Calculated properties

Q: What does scalar-relativistic r2SCAN give for an isolated system of one neutral strontium atom and one neutral niobium atom (lowest electronic state found, positive if the Nb end is positive)?
A: The permanent dipole moment (PDM) at R = 2.2 Å is -2.68 D, the permanent dipole moment (PDM) at R = 2.4 Å is -1.20 D and the permanent dipole moment (PDM) at R = 2.6 Å is -0.61 D.

Q: What does rev-vdW-DF2 give for gaseous Ru(C14H20Si2) (C14H20Si2 has SMILES C[Si](C)(c1ccc[cH-]1)[Si](C)(C)[c-]1cccc1) (from the crystal with space group P21/c, 4 formula units per primitive cell, hypothetical packing copied from the Os analogue)?
A: The μ is 0.10 D and the average Ru–C bond length is 2.184 Å.